Computed values

| compound | space group | system | theory | remark | result |
|---|---|---|---|---|---|
| GeBi2Te4 | R-3m, No. 166 | neutral tellurium vacancy defect (VTe) (3-fold site), 28-atom host supercell, chemical potentials taken from the elemental phases | PET-MAD-S 1.6 (machine-learned potential) | doubtful: it includes the strain energy of another functional's geometry | defect formation energy 1.57 eV |
| Hf2Se3Te | P3m1, No. 156 | chlorine atom occupying a selenium lattice site (ClSe) (site 1 of 3), on 1 of 12 sublattice sites | rev-vdW-DF2 | - | density of states within about 0.4 eV of the Fermi level 0.429 states/eV per atom |
| WO3 | Pm-3m | N substituting for O, 1 in 24 | r2SCAN | doubtful | largest spin moment on one atom 0.560 μB |
| In4Al4P4Sb3As | R3m, No. 160 | cadmium atom occupying an indium lattice site (CdIn) (next to 3 P and 1 Sb), on 1 of 8 sublattice sites | PBE | - | lattice constant a 8.491 Å; lattice constant c 20.90 Å; mean distance from the doped site to its 4 nearest neighbours 2.633 Å; change in volume per atom -0.188 % |